Calculated properties

optB88-vdW gives Sr2CuO3 in Immm (remark: without LO-TO splitting) a highest zone-center phonon frequency of 517 cm-1.
r²SCAN predicts that tetragonal Au4 Ge1 Pd4 in I4/mmm (remark: without LO-TO splitting) has a highest zone-center phonon frequency of 179 cm-1.
PET-OMat-S (machine-learned potential) gives tetragonal Ga2 Ir3 Zn1 in P4/mmm (remark: without LO-TO splitting) a highest zone-center phonon frequency of 243 cm-1.
r²SCAN predicts that cubic Co2 Cu1 Nb1 in Fm-3m (biaxial ε∥ = +0.75%, (001) plane) (remark: without LO-TO splitting) has a highest zone-center phonon frequency of 250 cm-1.